First-principles data

Li4Mo3O8 (C2) was studied in r²SCAN+U, where its compression modulus equals 76 GPa. Within r²SCAN, BaZn(SeO3)2 (P21/c) is found to have a compression modulus of 31 GPa.